r2SCAN gives BiAg2Cs (R-3m) a formation enthalpy of -0.13 eV/atom. r²SCAN+rVV10 gives Hf2TeSe (P4mm) a formation enthalpy of -1.02 eV/atom. r2SCAN predicts that Ta3C2S2 (R-3m) has a formation enthalpy of -0.92 eV/atom. r²SCAN+rVV10 predicts that Cs2TeSe4 (Cmcm) has a formation enthalpy of -0.78 eV/atom. HSE06 gives ThSeS (Pnma) a formation enthalpy of -2.17 eV/atom. r2SCAN predicts that AlLiK2F6 (P-3m1) has a formation enthalpy of -3.44 eV/atom. r²SCAN+rVV10 gives cryolite-type ScNa3Cl6 a formation enthalpy of -2.30 eV/atom. r2SCAN gives BaAl2Si2O8 (barium aluminum silicate) (C2/c) a formation enthalpy of -3.28 eV/atom. As measured, BaAl2Si2O8 (phase not stated) has a formation enthalpy of -4222.1 kJ/mol (298 K). r2SCAN predicts that Al3Mg2Ge4 (P-3m1) has a formation enthalpy of 0.12 eV/atom. r²SCAN+rVV10 predicts that TaAuHg2F6 (P-31m) has a formation enthalpy of -2.38 eV/atom. r2SCAN gives CsCl-type AgLa a formation enthalpy of -0.26 eV/atom. r2SCAN gives Cu2As3P (R-3) a formation enthalpy of 0.11 eV/atom. r²SCAN+rVV10 predicts that Rh3Te4 (C2/m) has a formation enthalpy of -0.43 eV/atom. r²SCAN+rVV10 predicts that AlBa2LiS4 (P21/m) has a formation enthalpy of -2.01 eV/atom. r2SCAN predicts that PbP (R3m) has a formation enthalpy of -0.03 eV/atom. r²SCAN+rVV10 gives In4Cu (P4/mmm) a formation enthalpy of 0.00 eV/atom.